According to RPBE//rev-vdW-DF2, the reaction Si2H6* → SiH3SiH2* + H* on Si-terminated tetragonal MoSi2(112) precovered with 3.6 (Cp) per nm² (1.65 nm² of surface per periodic cell) (remark: not checked against measurements; the search may have missed a lower arrangement of the layer) has a reaction energy at infinite separation of the adsorbed species of 0.82 eV.

At the r2SCAN meta-GGA level, an In atom (bonded to 5 O; 3.37 Å from the defect) at an O vacancy with one H 3.9 Å away (charge -1; as H on metal; the missing O was bonded to 2 In and 1 Zn; the metals nearest to the vacant site are Ga at 1.1 Å, Zn at 1.8 Å, Zn at 2.0 Å, In at 3.3 Å and Zn at 3.4 Å) in non-crystalline In–Ga–Zn oxide with [In]:[Ga]:[Zn] = 3:1:1 (remark: such values missed their lab check, which had only other elements; a learned potential made the glass; it may ionize in a larger cell; metals trap two of the electrons, and in HSE06 such forms are almost never as stable as charge +1) shows a QCC C_Q for In-115 of 222 MHz and an electric field gradient asymmetry parameter of 0.72.

According to DFT (PBEsol), S_Co substitutional defect at the Σ9 (221)/[1-10] symmetric tilt GB in fluorite CoSi₂ (0.79 solute atoms/nm²) (remark: not checked against measurements; the solute's site lies off the boundary plane) has an energy of segregation from the same kind of site in bulk CoSi₂ to the most stable site (negative if bound) of 0.07 eV.

According to r2SCAN meta-GGA, interstitial oxygen in amorphous indium gallium zinc oxide (In:Ga:Zn = 2:3:1) (site whose relaxed q = 0 state is a peroxy group, bonds in Å: first O to Ga 2.09, In 2.26 and In 2.42, second O to In 2.18 and 2.28) (remark: a learned potential made the glass; not checked against measurements, and a related check on crystals missed; a single hole may be bound too weakly; one site in one model; includes a lasting rearrangement of the glass; a lower form of another sort isn't counted) has an effective correlation energy U_eff of -0.72 eV.

According to r2SCAN+rVV10, the band of the bend of OH bonded to two Hf (the highest in wavenumber of 4 such; one mode per cell) at the reacting site after the step O-H* + O-Hf(OH)3* → (O)2Hf(OH)2* + H2O (earlier: HfCl4 binds at O-H and loses Cl as HCl, then H2O replaces the grafted group's Cl with OH, releasing HCl (three times)) on hydroxylated m-HfO₂(-111) with 2.3 terminal and 2.3 bridging OH groups per nm² (cell covering 1.3 square nanometres) (remark: not checked against measurements; the product may have lower forms) has an IR band intensity per simulation cell (electric field along the surface normal) of 1.3 km/mol.

At the HSE06 on r2SCAN geometries level, an O atom (bonded to 1 In and 2 Ga; 3.04 Å from the defect) at an O vacancy (charge 0; the missing O was bonded to 2 In and 2 Ga; nearest metals In at 2.0 Å, Ga at 2.0 Å, Ga at 2.4 Å, In at 2.9 Å and In at 3.4 Å) in amorphous In-Ga-O with In:Ga = 1:1 (remark: such values missed their lab check; a learned potential made the glass) shows a ¹⁷O quadrupole coupling constant (C_Q) of 5.17 MHz.

At the ωB97X-D3(BJ) level, the gas-phase ligand-exchange reaction AlH(CH₃)₂ + SiF₄ → AlH(CH₃)F + SiF₃CH₃ shows a ΔSr(T = 298 K, P = 1 bar) of 7.1 J/(mol K) and a zero-point vibrational energy contribution to the heat of reaction of 3.2 kJ mol⁻¹.

According to optB88-vdW//rev-vdW-DF2, AlH(CH₃)* on Al–Sc-terminated Al₃Sc(111) with 3.0 preadsorbed Cp groups per nm² (2.03 nm² of surface per periodic cell) (remark: the same calculation in rev-vdW-DF2 missed its lab check on clean surfaces; the surface itself rearranges; may include a further rebuilding of the surface) has a formation energy from bulk Al and gaseous CH₄ of -0.37 eV.

At the G0W0@ωB97X-D3(BJ)//ωB97X-D3(BJ) level, gaseous InOI (name: iodooxoindium) shows an electron binding energy of occupied level 1, numbered downward from the highest with degenerate levels taken together of 9.5 eV.

At the LAK on r2SCAN geometries level, an O atom (bonded to 1 In and 2 Ga; 3.23 Å from the defect) at an O vacancy (charge +2; the missing O was bonded to 1 In and 2 Ga; nearest metals Ga at 2.0 Å, In at 2.4 Å, Ga at 3.0 Å, Ga at 3.1 Å and Ga at 3.2 Å) in non-crystalline In–Ga–Zn oxide with [In]:[Ga]:[Zn] = 1:2:1 (remark: such values missed their lab check; a learned potential made the glass) shows a ¹⁷O quadrupole coupling constant (C_Q) of 3.79 MHz.

At the r2SCAN meta-GGA level, an In atom (bonded to 4 O; to 5 O without the defect; 3.33 Å from the defect) at interstitial H (charge -1; as a hydroxyl; nearest metals In at 2.5 Å, In at 2.7 Å, In at 2.8 Å, In at 3.2 Å and In at 3.3 Å) in amorphous In-Ga-Zn oxide (In:Ga:Zn = 4:1:1) (remark: such values missed their lab check, which had only other elements; a learned potential made the glass; metals trap two of the electrons, and in HSE06 such forms are almost never as stable as charge +1; includes a lasting rearrangement of the glass) shows a QCC C_Q for In-115 of -256 MHz and an electric field gradient asymmetry parameter of 0.50.

At the r2SCAN meta-GGA level, interstitial H in amorphous Al-Sn-Zn oxide (Al:Sn:Zn = 1:2:4) (charge -1, with H bonded to Zn at 1.59 Å, Sn at 1.90 Å, and 2.33 Å from the nearest O) (remark: a learned potential made the glass; this method's wavenumbers just missed their lab check) shows a highest hydrogen mode frequency, harmonic of 1762 1/cm and a Bader charge of the hydrogen atom of -0.42 e.

According to binary-encounter-Bethe (BEB) theory on G0W0 levels//ωB97X-D3(BJ), gaseous In(MeCp)Me2 (name: dimethyl(methylcyclopentadienyl)indium) (remark: not checked against measurements) has an electron-impact total ionization cross section (TICS) at 50 eV of 25.8 Å², an electron-impact total ionization cross section (TICS) at 70 eV of 27.0 Å², an electron-impact total ionization cross section (TICS) at 100 eV of 26.0 Å², an electron-impact total ionization cross section (TICS) at 200 eV of 20.6 Å², an electron-impact total ionization cross section (TICS) at 500 eV of 12.1 Å² and an electron-impact total ionization cross section (TICS) at 1000 eV of 7.35 Å².

According to ωB97X-D3(BJ), the post-reactive complex for Rh(C₂H₅)Cl₂ + Zn(C₂H₅)₂ → Rh(C₂H₅)₂Cl + Zn(C₂H₅)Cl (ligand exchange, gas phase) (in the singlet electronic state) (remark: a ground state's spin is unsure) has a S_rel (298 K, 1 bar, separated reactants as zero) of -188.2 J/(mol K).

At the PBEsol ΔSCF on r2SCAN+rVV10 geometries level, a surface Ti atom (bonded to 5 N and H; 0.1 Å below the adsorbate-free surface's top heavy atom; one of 2 alike) beside intact adsorbed SiH2 on bare TiN (100) substrate (adsorption density 0.86 nm⁻²) (remark: its lab check passed, but had no case like this) shows an EB(Ti 2p3/2) − EB(substrate Ti 2p3/2) of 0.02 eV.

According to PBEsol on HSE06 geometries, Cl on O's site next to Ta on Zr's site in monoclinic ZrO2 in P21/c (charge 0, spin 1, on the O site with 3 Zr at a mean 2.09 Å, about C1 symmetry, nucleus: Zr with 7 O at 2.05 to 2.28 Å, 3.19 Å from the atom with the most spin) (remark: hardly checked against measurements for such a metal; the isotropic part lacks core polarization) has an anisotropic component (A∥ − A_iso)/2 of the ⁹¹Zr hyperfine tensor of -1.34 MHz.

At the optB86b-vdW on r2SCAN geometries level, Au migration by the vacancy mechanism in TiSi2 in Cmcm (on Si's site, paired with a vacancy of Si, axes a < c < b) (remark: not checked against measurements) shows a vacancy–solute binding energy, positive for attraction of -0.16 eV.

At the DFT (PBEsol) level, Hf₀.₅Zr₀.₅O₂ in the polar orthorhombic Pca2_1 structure with Sr replacing 3.12% of the cations and O vacancies on 1.56% (compensating) and 3.12% (uncompensated) of the O sites (cell and ions relaxed to zero stress, single Zr₁₆Hf₁₅SrO₆₁ SQS cell, single-domain state, 1 along the long axis, 3 along P measured from the fluorite phase) (remark: not checked against measurements) shows a piezoelectric coefficient e33 of -1.24 C m⁻², a piezoelectric coefficient e31 of -0.93 C m⁻², a piezoelectric coefficient e32 of -1.26 C m⁻², a piezoelectric coefficient e15 of 0.04 C m⁻² and a piezoelectric coefficient e24 of 0.78 C m⁻².

At the HSE06 hybrid DFT level, a near-interface O vacancy with added NH, for a-SiO₂ on a-InGaZnO₄ (depth in a-InGaZnO₄ = 1.3 Å, relative to interface 1) (remark: one site in one model; a lower structure may be missing; the passivant doesn't stay bonded at the defect; the defect moves or rebonds away from this site; an unsure charge correction; not checked against measurements) shows an energy cost of removing the bound NH as a free radical when εF lies at the valence band maximum (VBM) of amorphous InGaZnO₄ of 7.89 eV and a BE vs. free NH radical (mid-gap EF in a-InGaZnO₄, positive = bound) of 2.64 eV.

According to HSE06 on r2SCAN geometries, a Zn atom (neighbours O at 1.87, 1.94, 2.05 and 2.14 Å; nearest metal Ga at 2.91 Å; 2.15 Å from the defect) at an O vacancy with one H 3.1 Å away (charge 0; as H on metal; the missing O was bonded to 2 In and 2 Ga; the metals nearest to the vacant site are Zn at 2.2 Å, In at 2.2 Å, In at 2.3 Å, In at 2.5 Å and Ga at 3.6 Å) in non-crystalline In–Ga–Zn oxide with [In]:[Ga]:[Zn] = 3:2:1 (remark: a learned potential made the glass; it may ionize in a larger cell; this form is never the stable one in HSE06) has a s-channel spin population in the atom's projector augmented-wave sphere of 0.005 electrons, an α minus β p-electron population in the atom's PAW sphere of 0.007 electrons and a spin-up minus spin-down d occupation in the atom's PAW sphere of 0.010 electrons.

According to r2SCAN meta-GGA, the As(Ge)–Hᵢ pair in tetragonal germanium oxide (charge 0, C1 symmetry, local vibrational mode: the highest of 2, mainly a stretch of O-H) has a harmonic frequency shift on replacing the defect's hydrogen with deuterium of -929.1 1/cm, a ν(H)/ν(D) (harmonic, H → D at the defect) of 1.374 and a ¹⁶O → ¹⁸O isotope shift of the harmonic frequency for an O atom 0.98 Å from the defect H atom of -10.9 1/cm.

According to harmonic transition-state theory on optB88-vdW//rev-vdW-DF2, the elementary step MoO₂I₂* → MoO₂I* + I* on NH-covered Mo(321) with 12.6 preadsorbed NH per nm² (1.11 nm² of surface per periodic cell) (remark: the same calculation in rev-vdW-DF2 missed its lab check on clean surfaces' barriers; may be too fast, as any rise to the separated fragments isn't counted) has a log10(sr) at 300 °C, with sr the reactive sticking coefficient without blocking by the layer of 0.0.

According to B3LYP-D4/C-PCM, the intermediate in the aqueous cleavage of the Si-C bond of Si(OH)3-CH2Si(OH)3 (a cluster model of SiC or SiCO) by water (3 further explicit waters, in pure water, associative path; at this point: adduct) has a Si–C_LG distance (LG: leaving group) of 1.901 angstrom.

According to HSE06 hybrid DFT, the Si(Y)–Hᵢ pair in C-type yttrium(III) oxide (charge +1, spin 1/2, on the Y site with 6 O at a mean 2.28 Å, about C1 symmetry, nucleus: Y with 6 O at 2.22 to 2.34 Å, 3.57 Å from the atom with the most spin) (remark: this charge is never the stable one; the isotropic part lacks core polarization) has an A_iso(⁸⁹Y) of -7.88 MHz and an axial component b of the ⁸⁹Y hyperfine tensor (where A∥ = a + 2b) of -0.63 MHz.

At the DFT (PBEsol) level, the band of the bend of CH bonded to two C and Co (the 5th highest in wavenumber of 6 such; 2 modes per cell) at the reacting site after the step CoCp(CO)2 → Co(C5H5)(CO)* + CO* on bare Ir(111) (1.0 nm² cell) (remark: such values missed their lab check in r2SCAN+rVV10; the product may have lower forms) shows a harmonic band position averaged over modes with intensities as weights of 914 1/cm.

At the LAK on r2SCAN geometries level, an In atom (bonded to 6 O; 3.40 Å from the defect) at an O vacancy holding one H (charge +1; as H on metal; the missing O was bonded to 2 In and 1 Ga; nearest metals In at 1.9 Å, Ga at 2.0 Å, In at 2.5 Å, In at 3.4 Å and In at 3.4 Å) in amorphous In-Ga-O with In:Ga = 2:1 (remark: such values missed their lab check, which had only other elements; a learned potential made the glass) shows a QCC C_Q for In-115 of 122 MHz.

At the PBEsol on HSE06 geometries level, Zn on In's site next to Zr on In's site in bixbyite In2O3 in Ia-3 (charge +1, spin 1/2, on the In site with 6 O at a mean 2.19 Å and the In site with 6 O at a mean 2.19 Å, about C1 symmetry, nucleus: O with 4 In at 2.15 to 2.27 Å, 2.66 Å from the atom with the most spin) shows an a_iso(¹⁷O) of -7.17 MHz, an anisotropic ¹⁷O hyperfine coupling constant b (A∥ = a + 2b) of -21.3 MHz, a ¹⁷O nuclear quadrupole coupling e²Qq/h of -1.36 MHz and an integrated spin magnetization in the atom's Voronoi volume of 0.133 electrons.

At the DFT-LDA level, a perovskite superlattice with CaTiO₃ and CaHfO₃ layered parallel to the (110) plane (cation planes per layer: 1 and 1 alternating, stress: 0, space group: P21/c, axes: pseudocubic, a ≤ b) (remark: the same calculation in PBEsol on the r2SCAN+rVV10 structure missed its lab check) shows an ε∞ along a of 5.16, an ε∞ along b of 5.09 and an optical permittivity ε∞ along c of 4.86.

According to rev-vdW-DF2//r2SCAN+rVV10, the removal of one surface atom as SH(g) on monolayer MoS2, after adsorbing 2.9 H per nm² (1.40 nm² cell) (remark: not checked against measurements; a rebuilt layer, which a real surface needn't reach; an upper bound) has an E_rem, lowest value among the sites found, any ligands sourced from the surface of 0.91 eV.

According to HSE06 hybrid DFT, Ge(Al) in sapphire (aluminium oxide) (total magnetization (μB): 1 for q = -2, 0 for q = -3) (remark: one charge is never the lowest (negative U); such values missed their lab check) has an E(q = -2, Req of q = -3) − E(q = -2, Req of q = -2) of 1.63 eV, a Huang-Rhys parameter for charge state -2, from the relaxed geometry of charge state -3 of 36, an effective phonon energy ħΩ in charge state -2, along the -2/-3 configuration coordinate of 38 meV, an E(q = -3, Req of q = -2) − E(q = -3, Req of q = -3) of 1.65 eV, a Huang-Rhys parameter for charge state -3, from the relaxed geometry of charge state -2 of 35 and an effective phonon energy ħΩ in charge state -3, along the -2/-3 configuration coordinate of 40 meV.

At the HSE06 hybrid DFT level, O vacancy decorated with 2 H atoms near the amorphous HfO₂/amorphous SiO₂ interface (depth in a-SiO₂ = 1.5 Å, relative to interface 1) (remark: one site in one model; a metastable level; includes a wider rearrangement of the stack; this method missed its lab check) shows a (+1/0) charge transition level above the VBM of amorphous HfO₂ of 2.18 eV.

At the r2SCAN+rVV10 level, a C atom (bonded to 3 C and Ru; C-C 1.43 to 1.52 Å, C-Ru 2.23 Å) of intact adsorbed (2,4-dimethylpentadienyl)(ethylcyclopentadienyl)ruthenium on bare RuAl (110) substrate (adsorption density 1.00 nm⁻²) (remark: partly dissociated, with a bond stretched by over 18%) shows a perpendicular height above the outermost heavy atom of the adsorbate-free substrate of 2.9 angstrom.